[HSE06] LiTlHfF6 in P-31c: calculated band gap = 6.72 eV